First-principles data

| compound | space group | system | theory | remark | result |
|---|---|---|---|---|---|
| carbon (C) | No. 227 | Co on a lattice site (Co_C), q = -2, 2S = 3, no scattering by free electrons or holes | r²SCAN + T-matrix and Boltzmann transport | this method missed its lab check on dopants that give free carriers; leaves out scattering by the defect's spin or reorientation | lattice thermal conductivity at 300 K (1e17 defects/cm³) 2320 W/(m K); lattice thermal conductivity at 300 K (1e18 defects/cm³) 2160 W/(m K); lattice thermal conductivity at 300 K (1e19 defects/cm³) 1500 W/(m K); lattice thermal conductivity at 300 K (1e20 defects/cm³) 573 W/(m K) |
| hexagonal indium mononitride | - | vanadium replacing In, q = +2, n_def = 1 × 10²⁰ cm⁻³, no scattering by free carriers | PBEsol (partly with r²SCAN force constants) + T-matrix and Boltzmann transport | the same calculation in r2SCAN missed its lab check on dopants that give free carriers; the defect's scattering is probably a little low; the change in the bonds probably reaches beyond the atoms calculated; from a small supercell, whose images affect the defect strongly; the host's gap nearly or wholly closes in this functional | lattice thermal conductivity at 300 K (perpendicular to c) 54.8 W/(m K); lattice thermal conductivity at 300 K (along c) 57.7 W/(m K) |